r²SCAN run on ScGa2 (space group Imma, No. 74) finished: rms displacement along one axis at 298 K (Sc) = 0.081 Å, rms displacement along one axis at 298 K (Ga) = 0.090 Å
HSE06 with spin–orbit coupling run on AlB2-type ZrB2 finished: undoped Seebeck coefficient (a, 300 K) = -10 μV/K, undoped Seebeck coefficient (a, 600 K) = -20 μV/K, undoped Seebeck coefficient (a, 900 K) = -29 μV/K, undoped Seebeck coefficient (c, 300 K) = -10 μV/K, undoped Seebeck coefficient (c, 600 K) = -20 μV/K, undoped Seebeck coefficient (c, 900 K) = -30 μV/K